clean Ru(0001) vs. amorphous Al2O3 with 7.2 OH/nm², initial uptake of isopropoxodimethylaluminium after the inhibitor acetic acid (100 Pa; a layer with a one-molecule gap in each cell wherever it stays), precursor pressure of 10 Pa by transition-state theory on rev-vdW-DF2//r²SCAN+rVV10 (no better than guessing on published processes) (remark: this method missed its lab check on sticking probabilities; first steps on ideal surfaces, not a film's selectivity; one patch of a glass that a learned potential made; the slab has a lower form; this approach missed its lab check on selectivity; uptake on Al2O3 may be too low; uptake on Ru(0001) may be too low) -> decadic logarithm of the uptake rate ratio r(Ru(0001))/r(Al2O3) at 150 °C 7.3, decadic logarithm of the uptake rate ratio r(Ru(0001))/r(Al2O3) at 250 °C 6.0